Formula & Case & Functional & Si-Si distance at the transition state (a bond that the reaction forms) [Å] & TS bond length of the new Cl-H bond [Å] & Saddle-point distance R(Si···Cl) of the bond broken in the reaction [Å] & Saddle-point distance R(Si···H) of the bond broken in the reaction [Å] & Lower bound on the magnitude of the unstable-mode frequency at the transition state [1/cm] \\
\hline
H:Si(111) surface & reaction SiCl4(g) + H* → SiCl3* + HCl(g) (exchange with a surface group; the two bonds swap partners) at a surface Si atom, 1.15 nm² cell & r2SCAN+rVV10 & 2.89 & 1.78 & 2.79 & 1.82 & 751 \\